Simulation summary

Ti vacancy in amorphous Ru$_{50}$Ti$_{50}$, average over sites by PBEsol on r²SCAN geometries (remark: not checked against measurements; a learned potential made the glass; only 1 site gave a value; sites were chosen for an easy hop of the host's atom) → vacancy migration energy by exchange with an adjacent Ti atom 0.94 eV
Ti vacancy in amorphous Ti$_{38}$B$_{25}$N$_{37}$, average over sites by RPBE on r²SCAN geometries (remark: not checked against measurements; a learned potential made the glass; sites were chosen for an easy hop of the host's atom) → vacancy migration energy by exchange with an adjacent Ti atom 1.16 eV